Calculated properties

r2SCAN meta-GGA gives ordered Zr2CuAuAl0.5Ga1.5 (space group Cmm2) an elastic Debye temperature of 336.3 K. DFT (PBEsol) gives NiCu2Al2 (space group Cm) an elastic Debye temperature of 402.8 K. DFT (PBEsol) gives RuCuGa2 (space group P4/mmm) an elastic Debye temperature of 363.5 K. DFT (PBEsol) gives NbIr5 (space group P2/m) an elastic Debye temperature of 446.1 K.